Calculated properties

## WC-type niobium mononitride(11-20) [P-6m2], 7.3 Å film
PET-OMat-S (machine-learned potential) results
surface energy: 2.73 J/m2

## HfTaNb2N4 [P3m1], (11-20) surface, 6.0 Å film
PET-MAD-S 1.6 (machine-learned potential) results
surface energy: 2.69 J/m2

## Pb6S5Se(100) [C2/m], 12.6 Å film
PBEsol results
surface energy: 0.43 J/m2

## L12 ScPt3(111), 9.2 Å film
r²SCAN results
remark: doubtful: it includes the strain energy of another functional's geometry
surface energy: 1.97 J/m2

## TiSi (titanium monosilicide) [Cmmm], (100) surface, 10.9 Å film
PET-OMat-S (machine-learned potential) results
surface energy: 1.49 J/m2

## Pb4SnSe5(11-20) [R-3m], 4.3 Å film
PBE results
remark: doubtful: it includes the strain energy of another functional's geometry
surface energy: 0.18 J/m2

## zincblende aluminium phosphide(110), 11.6 Å film
PBEsol results
surface energy: 0.99 J/m2

## CuZn(11-20) [R-3m], 6.6 Å film
r²SCAN results
surface energy: 1.48 J/m2

## ZrTi4N5(001) [I4/m], 6.5 Å film
r²SCAN results
remark: doubtful: it includes the strain energy of another functional's geometry
surface energy: 1.38 J/m2

## C16 Al2Cu(101), 3.8 Å film
WC results
remark: doubtful: it includes the strain energy of another functional's geometry
surface energy: 1.31 J/m2

## CuZnO2(11-20) [P3m1], 4.8 Å film
PBE+U results
remark: doubtful: it includes the strain energy of another functional's geometry
surface energy: 0.94 J/m2

## Mg4CdS5 [I-4m2], (100) surface, 8.1 Å film
PBEsol results
surface energy: 0.58 J/m2

## TaNbAs4 [Cm], (010) surface, 6.7 Å film
PBEsol results
surface energy: 1.81 J/m2

## alpha-cristobalite silicon dioxide(001), 5.3 Å film
Vashishta (force field) results
surface energy: 0.33 J/m2
experimental value: SiO2 (amorphous): mean surface energy = 0.259 J/m² (296 K, surface enthalpy, dried precipitated silica gel, heat of solution calorimetry)

## orthorhombic nickel monogermanide(010), 5.2 Å film
PBE results
surface energy: 1.36 J/m2

## Fe3Ni2(0001) [R-3m], 12.1 Å film
EAM (force field) results
surface energy: 1.86 J/m2

## TiAl2N3(010) [Pmmn], 8.2 Å film
PET-OMAD-S (machine-learned potential) results
surface energy: 1.47 J/m2

## Ni3Sn4(001) [C2/m], 10.2 Å film
PBE results
surface energy: 0.85 J/m2

## MnFeNi2(110) [Pmmm], 6.0 Å film
PBEsol results
remark: not the ground state
surface energy: 2.45 J/m2

## layered LiCoO2 [R-3m], (11-20) surface, 8.5 Å film
CHGNet 0.3.0+D3(BJ) (machine-learned potential) results
surface energy: 1.28 J/m2

## NiCuSe2S2(110) [P2/m], 11.6 Å film
PBE results
remark: doubtful: it includes the strain energy of another functional's geometry
surface energy: 0.15 J/m2

## L12 PdAu3(111), 4.7 Å film
PET-OMAD-S (machine-learned potential) results
surface energy: 1.15 J/m2

## CdHgSSe(11-20) [R3m], 8.5 Å film
PBEsol results
surface energy: 0.27 J/m2

## wurtzite mercuric sulfide(10-10), 14.4 Å film
PET-OMat-S (machine-learned potential) results
surface energy: 0.14 J/m2